Simulation summary

Formula; Case; Method; Remark; Onset of the O K-edge absorption (where the cross-section reaches 0.25 Mb) [eV]; Centroid of the O K-edge absorption (over 528 to 548 eV) [eV]; Peak energy of the O K-edge absorption (1st of 3 peaks) [eV]; Peak energy of the O K-edge absorption (2nd of 3 peaks) [eV]; Peak energy of the O K-edge absorption (3rd of 3 peaks) [eV]
reduced-density amorphous InGaZnO4 (ρ = 5.53 g cm⁻³); O atom (neighbours Ga at 1.83 Å (which has 4 O), Ga at 1.89 Å (4 O), In at 2.20 Å (6 O)), pristine, quenched model 5, 1 eV broadening, energies calibrated against the measured ZnO peak; r2SCAN with half a core hole; "such values missed their lab check; a learned potential made the glass"; 532.84; 538.85; 537.8; 540.4; 545.4